DFT results

Q: What does DFT (PBEsol) give for the (10-10) facet of Au2InLa3Mg3 [P-62m, No. 189] (film 6.5 angstroms in thickness)?
A: The E_surf is 1.08 J/m2.

Task: estimate the hybrid DFT (HSE06) result for the (110) facet of Ba2Pt3 [Cmce, No. 64] (film 4.9 angstroms in thickness) (remark: doubtful: it includes the strain energy of another functional's geometry).
Answer: E_surf 0.85 J/m2

Q: What does DFT (r2SCAN) give for the (010) surface of Ag5Sn [Cmmm] (18.1 Å film)?
A: The E_surf is 1.11 J/m2.

Task: estimate the r2SCAN+D4 result for the (110) facet of Ga2O7Si2 [C2/m, No. 12] (film 9.7 angstroms in thickness).
Answer: E_surf 0.79 J/m2